DFT results

(101) surface of α-cristobalite SiO2 with 4.9 Q³ silanols/nm², band of the antisymmetric Si-O stretch of O bonded to two Si (one mode per cell) at the reacting site before the step O-SiH3* + H2O → O-SiH2(OH)* + H2 (earlier: SiH3(NiPr2) binds at O-H and loses NiPr2 as HNiPr2), 1.6 nm² cell
functional: r²SCAN+rVV10
average interatomic distance in the bonds that stretch: 1.618 Å
Cartesian force constant of the bonded pair projected onto the bond axis: 27.2 eV/Å²